DFT results

Q: What does PET-OMat-S (machine-learned potential) give for bcc iron (Im-3m) (bcc starting configuration)?
A: The G_Hill is 81.40 GPa, the Hill-averaged Young's modulus is 199.9 GPa, the stiffness matrix element C11 is 203.6 GPa, the stiffness matrix element C12 is 81.94 GPa and the stiffness matrix element C44 is 98.91 GPa.
Measurements on it find a shear modulus of 81.6 GPa (293 K), a Young's modulus of 197 GPa (298 K), a C11 of 226 GPa (α, 298 K), a C12 of 146.5 GPa (α, single crystal, 293 K, ultrasonic) and a C44 of 116 GPa (bcc, 250 K).

Task: estimate the PET-OMat-S (machine-learned potential) result for InAlSe3 (P63/mmc).
Answer: G_Hill 20.49 GPa, Hill-averaged Young's modulus 55.16 GPa, stiffness matrix element C11 82.07 GPa, stiffness matrix element C12 61.41 GPa, stiffness matrix element C13 35.30 GPa and stiffness matrix element C33 109.3 GPa